Simulation summary

Compound & Space group & System & Method & Remark & Result \\
\hline
HgMn₃Se₃Te & P3m1 & FM ordering & HISS & - & net moment 1.88 μB per atom \\
BiCl₆V & R3̄ & [0001] axis strained uniaxially by +2% & r²SCAN+SOC & - & density of states within about 0.2 eV of the Fermi level 0.745 states/eV per atom; largest spin moment on one atom 1.930 μB; largest orbital moment on one atom, in size 0.081 μB \\
Cl₄Cu₄I₂KRb & Pm & - & HSE06 hybrid DFT & - & volume 28.3 Å³ per atom \\
GeH2Br2 & C2/c & - & DFT-LDA & doubtful & hole mass (harmonic mean over directions) 1.565 m_e \\
BaO₆SrTiZr & F4̄3m & [001] axis strained uniaxially by +3% & rev-vdW-DF2 & - & volume 13.9 Å³ per atom \\
Ti4Mo3 & R-3m & - & DFT (PBEsol) & - & volume 15.6 Å³ per atom \\
BaFInTe₂ & P4/mmm & - & DFT-LDA & - & volume 28.3 Å³ per atom \\
Bi₂O₄Sr & C2/m & - & vdW-DF2 & doubtful: it includes the strain energy of another functional's geometry & energy of formation -1.93 eV per atom \\
Ag₂Cl₆NaSc & R3 & at p = 6 GPa & HLE17 & - & calculated band gap 3.09 eV \\
Mg₃Nb₂O₈ & C2/m & [100] axis strained uniaxially by -1% & MACE-MPA-0+D3(BJ) (machine-learned potential) & - & volume 12.0 Å³ per atom \\
IrLi₄O₄ & I4/m & - & BEEF-vdW & not the ground state & energy of formation -1.63 eV per atom \\
AgCuZnSiTe4 & I-4 & - & HSE06 hybrid DFT & - & calculated smallest direct gap 1.005 eV \\